Simulation summary

PBE+U predicts that InAg2Gd2 in P4/mbm has a formation energy of -0.4 eV/atom. GFN1-xTB (tight binding) gives ordered Sn0.5Ge0.5C6 in R3m a density of states within about 0.4 eV of the Fermi level of 0.224 states/eV per atom, a shear modulus (Hill average) of 180.2 GPa, a Young's modulus (Hill average) of 459.0 GPa, an elastic constant C11 of 715.9 GPa, an elastic constant C12 of 182.1 GPa and an elastic constant C13 of 133.1 GPa. HSE06@PBE gives Hf2PbSrO6 in P4/nbm a calculated band gap of 4.5 eV. PBE+D3(BJ) predicts that ordered K1.5Na0.5TeO3 in P-3 (biaxially strained by -2.4% in the (0001) plane) has a mean electron effective mass of 1.16 m_e. EAM (force field) gives copper a highest zone-centre vibration of the computed cell of 278.1 cm⁻¹. PBEsol gives HfZrO4 in Pc (-1.5% biaxial strain in the (001) plane) a volume of 11 Å³/atom. LDA gives Ru6ZrSrSi4 in P6/mmm (at 8 gigapascals) a calculated band gap of 0.0 eV. PBE gives Al5In2PAs6 in Cm a calculated band gap of 1.0 eV. PBEsol gives ordered Mg0.5Zn0.5Se in R-3m a volume of 19 Å³/atom. MACE-MPA-0 (machine-learned potential) gives ordered CaAl0.25Ga0.75SiH in P3m1 a shear modulus (Hill average) of 38.48 GPa, a Young's modulus (Hill average) of 94.98 GPa, an elastic constant C11 of 130.2 GPa, an elastic constant C12 of 46.90 GPa, an elastic constant C13 of 30.59 GPa and an elastic constant C33 of 80.26 GPa. PBE predicts that a two-dimensional crystal of tantalum diselenide has a density of states within about 0.2 eV of the Fermi level of 0.595 states/eV per atom and a mean in-plane Young's modulus of the sheet of 76.75 N/m. PBE gives Ir3NiGe2Si2 in Pm (remark: doubtful: it includes the strain energy of another functional's geometry) a formation energy of -0.5 eV/atom. PBE predicts that InMgLi2 in Fm-3m has a density of states within about 0.2 eV of the Fermi level of 0.300 states/eV per atom and a mean Fermi velocity of 10.20 10⁵ m/s. r²SCAN gives ordered W0.5Mo0.5N in P3m1 (biaxially strained by +2% in the (10-10) plane) a density of states within about 0.2 eV of the Fermi level of 0.667 states/eV per atom. r²SCAN gives wurtzite aluminum phosphide in P6_3mc a volume of 21 Å³/atom. PBEsol predicts that Ge2Bi2Se2Te3 in Cm has a density of 6.926 g/cm³, a mean distance to the nearest neighbour of 2.797 Å, a lattice constant a of 13.32 Å, a lattice constant b of 5.935 Å, a lattice constant c of 9.321 Å and a β of the conventional cell of 134.1 °. PBE+D3 gives B3PAsSb in P3m1 a calculated band gap of 0.6 eV. SevenNet-l3i5 (machine-learned potential) predicts that GaBAsSb in P3m1 has a formation energy of 0.1 eV/atom. PBE gives InGa2AlO6 in R3 (-0.5% biaxial strain in the (0001) plane) a mean electron effective mass of 0.24 m_e. PBE+D3(BJ) predicts that ReW3S4Se4 in P3m1 (biaxially strained by +2% in the (0001) plane) has a volume of 19 Å³/atom. PBE gives hafnium nitride in P6_3/mmc (remark: doubtful) a mean Fermi velocity of 5.039 10⁵ m/s. revTPSS gives Cd2Zr in I4/mmm (biaxially strained by +3% in the (001) plane) a density of states within about 0.2 eV of the Fermi level of 0.699 states/eV per atom and a mean Fermi velocity of 4.907 10⁵ m/s. vdW-DF-cx gives AuGaSeTe in R3m (-0.5% biaxial strain in the (0001) plane) a density of states within about 0.2 eV of the Fermi level of 0.191 states/eV per atom and a mean Fermi velocity of 4.125 10⁵ m/s. PBEsol predicts that Ta2S5 in Pbam has a volume of 25 Å³/atom.